Simulation summary

Q: What does DFT (r2SCAN) give for AgSeO4 in P-1?
A: The average Bader charge of Ag is 1.13 e, the average Bader charge of Se is 2.93 e and the average Bader charge of O is -1.01 e.

Task: estimate the hybrid DFT (HSE06) result for NiTi4(PO4)6 in R-3.
Answer: theoretical lowest direct bandgap 4.34 eV

Task: estimate the r2SCAN+rVV10 result for CsK4I5 in Immm.
Answer: m*_DOS (electrons) 0.35 m_0, effective conduction band density of states (300 K) 5.1e+18 cm^-3, E_CB2 − E_CB1 0.63 eV, hole effective mass mh* 2.7 m_0, valence-band density-of-states effective mass 3.7 m_0 and hole effective density of states (Nv) at 300 K 1.8e+20 cm^-3

Task: estimate the DFT (r2SCAN) result for Ti2MnSi2 in Immm.
Answer: magnitude of the Mn quadrupole coupling constant 5.46 MHz, highest zero-field quadrupole resonance frequency of the Mn nuclei 1.51 MHz, principal EFG component Vzz at the Si site 2.53 ×10²¹ V/m² and quadrupole asymmetry parameter for silicon 0.56

Q: What does r2SCAN+rVV10 give for Tl4NpS4 in C2/m?
A: The total magnetic moment per atom is 0.33 μB per atom.

Q: What does r2SCAN+rVV10 give for Sn2TeSe in R-3m?
A: The average Bader charge of Sn is 0.80 e, the average Bader charge of Te is -0.71 e and the average Bader charge of Se is -0.90 e.

Q: What does r2SCAN+rVV10 give for Sb-121 Moessbauer spectrometry of La2PbSb in Cmcm?
A: The isomer shift at Sb nuclei (InSb standard) is 1.07 mm/s, the Sb quadrupole coupling constant is 1.71 mm/s, the principal EFG component Vzz at the Sb site is -3.90 ×10²¹ V/m² and the quadrupole asymmetry parameter for antimony is 0.04.

Q: What does r2SCAN+rVV10 give for C15H16FeO2 in P21?
A: The electron effective mass me* along the b direction is 4.0 m_0, the effective mass mn* for electrons 15° away from [101] is 16 m_0 and the effective mass mn* for electrons 8° away from [10−1] is 32 m_0.